Computed values

ZB GaAs, iridium atom occupying a gallium lattice site, charge +1, spin 1/2, about C3v symmetry, nucleus: As with 1 Ir at 2.40 Å and 3 Ga at 2.48 Å, 2.4 Å from the atom with the most spin; DD-PBE0 on HSE06 geometries (remark: sensitive to the k-mesh; rough, as it's sensitive to the k-mesh); quadrupole coupling constant e²qQ/h of ⁷⁵As: -18.8 MHz